First-principles data

4H-SiC (P63mc, hexagonal), Pt_i center, 4H polytype, charge -1, spin 1/2, about C1 symmetry, nucleus: Pt with 3 C at 2.01 to 2.30 Å and 5 Si at 2.13 to 2.60 Å, part of the defect, 2.13 Å from the atom with the most spin by r2SCAN on HSE06 geometries (remark: transition-metal guests' couplings missed their lab check; in a test radical the isotropic part was over 25% off the all-electron value) -> ¹⁹⁵Pt isotropic hyperfine constant -23.6 MHz, axial hyperfine parameter b for platinum-195 (defined by A∥ = a + 2b) 17.6 MHz
alpha-Al2O3 (R-3c), interstitial Pt, charge +1, spin 1/2, about C1 symmetry, nucleus: Pt with 5 O at 2.02 to 2.31 Å and 1 Al at 2.19 Å, part of the defect and with the most spin by PBEsol on HSE06 geometries (remark: transition-metal guests' couplings missed their lab check; much of the isotropic part may be the PAW potential's error; the orbital term is left out, and may be large) -> ¹⁹⁵Pt isotropic hyperfine constant -1551 MHz
c-Si, Pt_Si-Bi_Si complex, charge 0, spin 1/2, about Cs symmetry, nucleus: Pt with 3 Si at 2.31 to 2.33 Å and 1 Bi at 2.65 Å, part of the defect and with the most spin by DD-PBE0 on HSE06 geometries (remark: transition-metal guests' couplings missed their lab check; the ground state is unsure; much of the isotropic part may be the PAW potential's error; the orbital term is left out, and may be large) -> ¹⁹⁵Pt isotropic hyperfine constant 1716 MHz